r2SCAN on HSE06 geometries predicts that F on O's site next to F on O's site in HfO2 [Pca21] (charge -1, spin 1/2, on the O site with 3 Hf at a mean 2.10 Å and the O site with 4 Hf at a mean 2.18 Å, about C1 symmetry, nucleus: Hf with 6 O at 2.07 to 2.42 Å, with the most spin) (remark: hardly checked against measurements for such a metal; this charge is never the stable one; the electron may be partly the host's own; the orbital term is left out, and may be large; the isotropic part lacks core polarization) has a ¹⁷⁷Hf Fermi contact hyperfine interaction of -5.54 MHz and a dipolar ¹⁷⁷Hf hyperfine coupling constant T (A∥ = a_iso + 2T) of 3.59 MHz.